Calculated properties

compound & space group & theory & first-step CO2 uptake by mass [%] \\
\hline
Ba2BiNbO6 & R-3 & r2SCAN & 3.3 \\